Computed values

Task: estimate the HSE result for LuPdAl (space group P-62m) (r2SCAN structure).
Answer: ρ₀λ product along a (constant mean free path approximation) 17.6 ×10⁻¹⁶ Ω m², ρλ along the c axis at constant λ 7.71 ×10⁻¹⁶ Ω m² and ρλ product (constant mean free path, from the direction-averaged conductivity) 12.3 ×10⁻¹⁶ Ω m²

Q: What does HSE give for Li2AgAl (space group F-43m) (remark: not checked against measurements)?
A: The ρ₀ × λ, isotropic constant electron mean free path is 8.85 ×10⁻¹⁶ Ω m².

Task: estimate the r2SCAN + spin-orbit coupling result for NaCu4Sb2 (space group R-3m) (r2SCAN structure).
Answer: ρ₀λ product along a (constant mean free path approximation) 14.2 ×10⁻¹⁶ Ω m², ρλ along the c axis at constant λ 770 ×10⁻¹⁶ Ω m² and ρλ product (constant mean free path, from the direction-averaged conductivity) 21.1 ×10⁻¹⁶ Ω m²

Task: estimate the GGA-PBEsol result for Sc3OsC4 (space group C2/m) (r2SCAN structure, axes b < c < a).
Answer: ρλ product (constant mean free path, from the direction-averaged conductivity) 24.2 ×10⁻¹⁶ Ω m²

Task: estimate the GGA-PBEsol result for LuPd2Si2 (space group I4/mmm) (remark: not checked against measurements).
Answer: ρ₀λ product along a (constant mean free path approximation) 14.0 ×10⁻¹⁶ Ω m², ρλ along the c axis at constant λ 7.34 ×10⁻¹⁶ Ω m² and product of bulk resistivity and electron mean free path, averaged over current directions, with constant mean free path 10.8 ×10⁻¹⁶ Ω m²

Task: estimate the r2SCAN + spin-orbit coupling result for Ta2Be (space group I4/mcm) (remark: not checked against measurements).
Answer: ρ₀λ product along a (constant mean free path approximation) 14.2 ×10⁻¹⁶ Ω m², ρλ along the c axis at constant λ 9.55 ×10⁻¹⁶ Ω m² and product of bulk resistivity and electron mean free path, averaged over current directions, with constant mean free path 12.2 ×10⁻¹⁶ Ω m²

Task: estimate the r²SCAN result for Mg5Ga2 (space group Ibam) (r2SCAN structure, axes c < a < b).
Answer: ρ₀λ product along a (constant mean free path approximation) 16.2 ×10⁻¹⁶ Ω m², resistivity–mean free path product for transport along b, constant-λ approximation 14.8 ×10⁻¹⁶ Ω m², ρλ along the c axis at constant λ 15.8 ×10⁻¹⁶ Ω m² and ρλ product (constant mean free path, from the direction-averaged conductivity) 15.6 ×10⁻¹⁶ Ω m²

Q: What does r2SCAN + spin-orbit coupling give for Ta5N6 (space group P6_3/mcm) (r2SCAN structure)?
A: The ρ₀λ product along a (constant mean free path approximation) is 22.5 ×10⁻¹⁶ Ω m², the ρλ along the c axis at constant λ is 14.4 ×10⁻¹⁶ Ω m² and the ρλ product (constant mean free path, from the direction-averaged conductivity) is 19.0 ×10⁻¹⁶ Ω m².